Calculated properties

CH3CH(CH3)OH* → CH3CH(CH3)O* + H* on ethylbenzene-precovered Ru(0001) (1.3 molecules/nm²), 1.59 nm² cell, PhEt: ethylbenzene by rev-vdW-DF2 (remark: this method missed its lab check on clean surfaces' barriers; the clean surface's cell may differ in width) -> transition-state energy relative to that on the clean surface, both referenced to the gas phase 0.00 eV